Simulation summary

1. CsGeH3 [R3m], (02-21) surface: r²SCAN+rVV10 surface formation energy 0.22 J/m2
2. (100) NiGe<sub>4</sub>As<sub>2</sub> surface [Pnma, No. 62], without spin polarization: DFT-r2SCAN surface formation energy 0.56 J/m2
3. (211) Ag<sub>2</sub>AuGe<sub>5</sub>P<sub>6</sub> surface [I-42m, No. 121]: r²SCAN+rVV10 (remark: may be polar) surface formation energy 1.03 J/m2
4. Tl4PdI6 [P4/mnc], (211)-oriented surface: r²SCAN+rVV10 surface formation energy 0.24 J/m2
5. (010) Sr<sub>6</sub>La<sub>2</sub>Al<sub>4</sub>O<sub>15</sub> surface [Cmc2<sub>1</sub>, No. 36]: DFT-r2SCAN surface formation energy 0.97 J/m2
6. (001) MgCuSb surface [I-4c2, No. 120]: r²SCAN+rVV10 (remark: may be polar) surface formation energy 0.80 J/m2
7. (010) lutetium orthoborate surface [C2/c, No. 15]: DFT-r2SCAN surface formation energy 1.02 J/m2
8. (20-21) D019 Ti<sub>3</sub>Ga surface [P6<sub>3</sub>/mmc, No. 194]: DFT-r2SCAN surface formation energy 2.03 J/m2
9. (331) NaSr<sub>6</sub>Mg<sub>23</sub> surface [Fm-3m, No. 225]: DFT-r2SCAN surface formation energy 0.65 J/m2
10. (110) Cs<sub>2</sub>Zn<sub>2</sub>(SO<sub>4</sub>)<sub>3</sub> surface [P2<sub>1</sub>3, No. 198]: DFT-r2SCAN (remark: perhaps lowered by a distortion) surface formation energy 0.42 J/m2
11. (101) Mo<sub>3</sub>B<sub>4</sub> surface [Immm, No. 71]: DFT-PBEsol surface formation energy 2.44 J/m2
12. (001) Ti(NH<sub>3</sub>)<sub>2</sub>(CH<sub>4</sub>)F<sub>4</sub>·H<sub>2</sub>O surface [P1, No. 1], same facet, different termination: r²SCAN+rVV10 surface formation energy 0.15 J/m2
13. PaRu3B [Pm-3m], (310) surface: DFT-r2SCAN surface formation energy 2.62 J/m2
14. RuAlB [Cmcm], (150) surface: DFT-r2SCAN surface formation energy 1.05 J/m2
15. (0001) CsKSb surface [R-3m, No. 166]: r²SCAN+rVV10 surface formation energy 0.24 J/m2
16. (110) NaIn<sub>2</sub>S<sub>3</sub> surface [Immm, No. 71]: r²SCAN+rVV10 surface formation energy 0.39 J/m2
17. (100) RuSb<sub>2</sub>Te surface [P2<sub>1</sub>/c, No. 14]: DFT-r2SCAN surface formation energy 0.84 J/m2
18. (001) PrCr<sub>2</sub>Si<sub>2</sub>C surface [P4/mmm, No. 123], same facet, different termination: DFT-PBEsol surface formation energy 1.75 J/m2
19. (10-2) ordered SbBr<sub>2.5</sub>Cl<sub>0.5</sub> surface [P1, No. 1]: r²SCAN+rVV10 surface formation energy 0.12 J/m2
20. (201) LuCuZnAs<sub>2</sub> surface [P2/m, No. 10]: DFT-r2SCAN surface formation energy 0.52 J/m2
21. rock-salt CdTe [Fm-3m], (100) surface: r²SCAN+rVV10 surface formation energy 0.38 J/m2
22. (10-11) hafnium mononitride surface [P6<sub>3</sub>/mmc, No. 194]: DFT-PBEsol surface formation energy 2.23 J/m2
23. (001) Pt<sub>5</sub>ZnAs surface [P4/mmm, No. 123]: DFT-r2SCAN surface formation energy 1.16 J/m2
24. (10-11) rubidium tantalate surface [R3m, No. 160]: DFT-r2SCAN (remark: may be polar) surface formation energy 0.98 J/m2
25. (11-22) Ba<sub>3</sub>WC<sub>3</sub> surface [P6<sub>3</sub>, No. 173]: DFT-r2SCAN (remark: perhaps lowered by a distortion) surface formation energy 0.37 J/m2
26. Nb5MoNiCuB6 [Cm], (310) surface, no spin: DFT-r2SCAN surface formation energy 3.10 J/m2
27. (20-23) Ta<sub>2</sub>CN surface [P6<sub>3</sub>/mmc, No. 194]: DFT-r2SCAN surface formation energy 2.69 J/m2
28. (120) Hf<sub>3</sub>Ge surface [P4<sub>2</sub>/n, No. 86]: DFT-r2SCAN surface formation energy 1.93 J/m2
29. (001) KTaSb<sub>2</sub>O<sub>6</sub> surface [Pmm2, No. 25]: DFT-r2SCAN (remark: may be polar) surface formation energy 0.65 J/m2
30. Cu7Ge2 [P-62m], (11-21) surface: DFT-PBEsol surface formation energy 1.07 J/m2
31. ZnGaGeN3 [P21], (201) surface: DFT-r2SCAN surface formation energy 1.75 J/m2
32. (001) Sc<sub>2</sub>SnTe<sub>4</sub> surface [Pnma, No. 62]: DFT-r2SCAN surface formation energy 0.38 J/m2